Computed values

optB88-vdW//r²SCAN+rVV10 predicts that the reaction Ru(tmm)(CO)3 → Ru(tmm)(CO)2* + CO (Ru(tmm)(CO)3 = tricarbonyl(trimethylenemethane)ruthenium) at a full inhibitor layer of benzotriazole (bound by benzotriazole + OH* → C6H4N3* + H2O; 2.1 per nm²) on amorphous SiO2 with 4.1 OH/nm² (1.45 nm² of surface per supercell) (remark: not checked against measurements; an unconfirmed saddle; one patch of a glass that a learned potential made; the slab has a lower form) has an apparent barrier (transition state vs. separated reactants) of 1.21 eV, an activation barrier from the adsorbed state of 2.27 eV and a ΔETS = ETS(with inhibitor) − ETS(without inhibitor), best site on each surface of 0.51 eV.
r²SCAN predicts that a complex of N substituting for O and F substituting for O in cubic Y2O3 [Ia-3] (charge 0, C1 symmetry, atom: the defect's F, with 4 Y and 1 O as neighbours) has a highest local vibrational mode (LVM) frequency with only this atom allowed to move of 362 cm⁻¹, a middle principal Einstein frequency of the atom with the rest of the lattice held fixed of 263 cm⁻¹ and an Einstein wavenumber along the softest principal axis (all other atoms fixed) of 227 cm⁻¹.
LC-ωPBE-D3(BJ)/SMD//B3LYP-D4 predicts that the aqueous oxidation of the Si-B bond of SiH2(OH)-BH3⁻ (a cluster model of boron-doped silicon) by H2O2 (one-step oxidation pathway at c_etchant = 1 M, model with 3 additional explicit H₂O) (remark: this method missed its lab check; the change with temperature is unreliable; B3LYP-D4 and ωB97M-V disagree, so the saddle may be misplaced) has a lg(k/s⁻¹) per bond from Eyring theory at 80 °C and c(etchant) = 1 mol/L of -13.9.
HSE06 on r²SCAN geometries gives an O atom (bonded to 4 In; 2.75 Å from the defect) at an O vacancy holding one H (charge +1; as H on metal; the missing O was bonded to 3 In and 1 Ga; nearest metals In at 2.1 Å, Ga at 2.2 Å, In at 2.3 Å, In at 2.7 Å and Zn at 3.0 Å) in In-Ga-Zn oxide (amorphous, 4:1:1 metal atomic ratio) (remark: such values missed their lab check; a learned potential made the glass) a ¹⁷O quadrupolar coupling constant C_Q of 3.33 MHz.
rev-vdW-DF2 gives an ordered monolayer of the thiol C11H24S (R-SH → RS* + ½ H2, R = undecyl) on pristine Cu(100) (remark: this kind of calculation missed its lab check; without the metal adatoms that real thiolates bind) a packing density with the lowest energy per molecule among 3.94, 4.51 and 5.26 of 3.94 molecules/nm².
RPBE//rev-vdW-DF2 gives Ta5N6 [P63/mcm] (remark: not checked against measurements) a Gibbs free energy of formation at 200 °C from solid Ta and N2 gas at 1 bar (harmonic approximation) of -0.676 eV atom⁻¹, a Gibbs free energy of formation at 300 °C from solid Ta and N2 gas at 1 bar (harmonic approximation) of -0.623 eV atom⁻¹ and a Gibbs free energy of formation at 400 °C from solid Ta and N2 gas at 1 bar (harmonic approximation) of -0.571 eV atom⁻¹.
PBEsol on HSE06 geometries gives a complex of a vacant Ga site and O substituting for N in wurtzite GaN (charge +1, spin 3/2, about Cs symmetry, nucleus: Ga with 4 N at 1.93 to 1.94 Å, 1.93 Å from the atom with the most spin, mean of 2 alike, the lower in isotropic coupling's size of 2 such) (remark: a state with opposed spins is lower; the ground state is unsure) a CQ(⁶⁹Ga) of 8.93 MHz and a Voronoi spin population of the atom of -0.001 electrons.
RPBE//rev-vdW-DF2 predicts that the reaction Ti(CH2)(CH3)Cp2* → Ti(CH3)Cp2* + CH2* on Si-terminated C54-TiSi2(111) has an activation barrier relative to the adsorbed reactant of 0.81 eV.